Calculated properties

## orthorhombic TiTaMo<sub>4</sub> (Cmmm, No. 65)
PET-OMat-S (machine-learned potential) results
remark: without LO-TO splitting
highest phonon wavenumber at q = 0 (without LO–TO splitting): 261 1/cm

## Bi3Sb2Te2 (C2/m), (110) surface, 8.5 Å film
SevenNet-0 (machine-learned potential) results
surface energy per unit area: 0.2 J m-2